DFT results

* the MnP-type NiSi(010) / 3.5 F atoms per nm² / MnP-type NiSi(010) junction, listed from the bottom up, close-packed rows parallel: r2SCAN (remark: an idealized interface) ⟨q_Bader⟩ of interlayer F -0.94 e, shortest fluorine-silicon distance 1.70 angstrom, shortest fluorine-nickel distance 2.86 angstrom
* clean Rh(111), O atom (in C4O4W; bonded to C; one of 3 alike) of reacted W(CO)6 (split into C4O4W (on Rh) and 2 × CO (on Rh)), adsorbed at an areal density of 1.01/nm²: r2SCAN on r2SCAN+rVV10 geometries (remark: other products may be lower; a charge-transfer final state, so the main line may lie higher) Bader charge on core-ionised O, counting the hole's positive charge -0.72 e, Bader electrons gained by the adsorbate upon core-hole creation (overestimates the charge transfer) 0.92
* nitrogen-decorated oxygen vacancy close to the a-Al₂O₃/bixbyite-In₂O₃(001) interface, within non-crystalline Al₂O₃, 0.1 Å from interface no. 1: HSE06 (remark: one site in one model) net spin moment, q = +3 0.00 μB, shortest bond length of the N atom, to O, charge state +3 1.201 angstrom, IAO partial charge on N (charge state +3) -0.09 e
* a-La₂O₃, one H2O molecule, solute at rest in its lowest-energy site in one amorphous cell, centred 2.45 Å from the nearest atom of the solute-free host, minimum solute–host separation r(H–O) = 1.51 Å: r2SCAN+rVV10 (remark: a learned potential made the glass; bonds of the glass change; for the intact gas, which may also react with the glass; the energy may include a settling of the glass) 7th highest harmonic frequency from the guest-only partial Hessian 330 cm^-1, 8th highest harmonic frequency from the guest-only partial Hessian 280 cm^-1, 9th highest harmonic frequency from the guest-only partial Hessian 210 cm^-1
* CH₂NH₂ on the (0001) surface of cobalt: rev-vdW-DF2 closest C(ads)–Co(surf) contact 2.13 angstrom, closest N(ads)–Co(surf) contact 2.00 angstrom, C–H bond length in the adsorbate 1.11 angstrom, C–N bond length in the adsorbate 1.47 angstrom, N–H bond length in the adsorbate 1.02 angstrom
* OH-terminated amorphous HfO₂ (6.7 OH nm⁻²), dichlorobis(cyclopentadienyl)hafnium adsorbed on a full inhibitor layer of aniline (bound by aniline + OH* → C6H6N* + H2O; 4.2 per nm²), less one molecule per cell,, simulation cell cross-section 1.19 nm²: transition-state theory on r2SCAN+rVV10 (remark: not checked against measurements; one patch of a glass that a learned potential made; with estimated vibrations) Arrhenius activation energy of molecular desorption at 250 °C 0.79 eV, log10(A_des / s⁻¹) for molecular desorption at 250 °C 17.6, log10 k_des (k_des in s⁻¹) for desorption of the intact molecule at 150 °C 8.2, log10 k_des (k_des in s⁻¹) for desorption of the intact molecule at 250 °C 10.0, log10 k_des (k_des in s⁻¹) for desorption of the intact molecule at 350 °C 11.2
* Si-I, C in an interstitial position next to As at a substitutional site (Cᵢ–As_{Si}), lowest formation energy configuration for each q: HSE06 trap level E_t − E_v (−/0) 0.79 eV, d(E_T − E_V)/dp, 0/-1 level -12 meV/GPa, linear pressure coefficient of E_CBM − ε(0/-1) -6 meV/GPa
* amorphous SiO₂ with a methylated surface, used as a model of SiOCH, having 2.8 Si-CH₃ and 1.4 OH per square nanometer, tricarbonyl(trimethylenemethane)ruthenium adsorbed on a full inhibitor layer of butyltrihydroxysilane (bound by Si(nBu)(OH)3 → SiC4H11O3* + H*; 2.8 per nm²), less one molecule per cell,, simulation cell cross-section 1.45 nm²: transition-state theory on HSE06-D3(BJ)//r2SCAN+rVV10 (remark: not checked against measurements; one patch of a glass that a learned potential made; the slab may have a lower form; with estimated vibrations) Arrhenius activation energy of molecular desorption at 250 °C 0.70 eV, log10 k_des (k_des in s⁻¹) for desorption of the intact molecule at 150 °C 9.2, log10 k_des (k_des in s⁻¹) for desorption of the intact molecule at 250 °C 10.8, log10 k_des (k_des in s⁻¹) for desorption of the intact molecule at 350 °C 11.9
* hydrogen interstitial (H_i) in a-In-Ga-Zn-O with In:Ga:Zn = 1:3:6, mean across samples: HSE06 + transition-state theory with r2SCAN prefactors (remark: a learned potential made the glass; the activation energy is too high, to judge by measurements) E_a from an Arrhenius fit of the defect diffusivity over 100–400 °C, charge state +1 1.13 eV
* aqueous cleavage of the Si-N bond of SiCl(OH)2-NHSiH3 (a cluster model of nitride with leftover Cl) by water (helped by H3PO4), 3 extra explicit H2O, [etchant] = 1 M, associative pathway: ωB97M-V/SMD//B3LYP-D4 (remark: this method missed its lab check) G_rel of the product complex (25 °C, reference: infinitely separated reactants) -23.1 kJ/mol
* gas-phase reaction Ti(NMe2)4 + H2 → TiH(NMe2)3 + HNMe2: CCSD(T)//PBE0-D3(BJ) (remark: not checked against measurements) reaction enthalpy change, ΔH_rxn (298 K) 94.9 kJ/mol
* zinc-blende AlAs in F-43m, In on Al's site, neutral: r2SCAN radial distance R of the 4 nearest As atoms from In 2.60 angstrom, harmonic indium–arsenic stretch constant for the 4 closest arsenic atoms 6.0 eV/Å²
* amorphous oxide of In and Ga in the atomic ratio 3:1, O atom (bonded to 3 In and 1 Ga; 3.79 Å from the defect) at an O vacancy holding one H (charge +1; as H on metal; the missing O was bonded to 3 In; nearest metals In at 2.0 Å, In at 2.1 Å, In at 2.2 Å, In at 3.7 Å and In at 3.7 Å): r2SCAN (remark: such values missed their lab check; a learned potential made the glass) ¹⁷O quadrupolar coupling constant C_Q 2.42 MHz, electric-field-gradient (EFG) asymmetry η 0.27
* m-ZrO₂, Rh incorporated on the Zr sublattice (Rh_{Zr}), net magnetization 3 μB (q = +2), 2 μB (q = +1): DD-r2SCAN (remark: the same atoms are lower as another defect; the carrier changes its orbital on the way; the host also self-traps holes; from an extrapolated curve; such barriers missed their lab check, and real ones can be far lower) E_b,p (classical, CC diagram, q = +1 before capture) 0.02 eV
* adatom-bearing Cu(111), reaction CuCl(CNCH3)* → CuCl(CNCH3)(g) at the added Cu atom (originally bonded to 3 Cu), 1.37 nm^2 surface supercell: rev-vdW-DF2//r2SCAN+rVV10 (remark: not checked against measurements) E_des of the etch product 1.39 eV
* T-phase (P42/nmc) Hf₀.₅Zr₀.₅O₂ (001) film with 6 layers of metal ions and vacuum on both sides, indexed with a = 3.6 Å, b = 3.6 Å, c = 5.2 Å, alternating Hf/Zr layers, coverage of 1 NH₃ per 26 Å² surface cell on each side: r2SCAN+rVV10 (remark: not checked against measurements; the film left that phase as it relaxed, and what it became depends on the search) ⟨d_M–NH₃⟩ for 1-coordinate surface NH₃ 2.38 angstrom, average Bader charge of surface NH₃ bonded to 1 cation 0.05 e, ⟨d_M–O⟩ for surface μ_2-O 2.04 angstrom, average q_Bader of surface O bound to 2 cations -1.30 e, ⟨d_M–O⟩ for surface μ_3-O 2.06 angstrom, average q_Bader of surface O bound to 3 cations -1.30 e